Computed values

1. GaAs in No. 216, substitutional Tl on the Ga site at the (111) intrinsic stacking fault, net charge 0 e: r²SCAN (VASP) (remark: not checked against measurements; no larger than its uncertainty) change in the fault energy per 1% of sites (of the Ga sites, estimated for a dilute random solution) -0.2 mJ/m²
2. an isolated pair of neutral Zn and Ga atoms, lowest electronic state found, positive if the Ga end is positive: scalar-relativistic r²SCAN dipole moment (0.6 Å apart) 0.41 D, dipole moment (0.7 Å apart) 0.03 D, dipole moment (0.8 Å apart) -0.18 D, dipole moment (0.9 Å apart) 0.25 D, dipole moment (1 Å apart) 0.13 D, dipole moment (1.1 Å apart) 0.09 D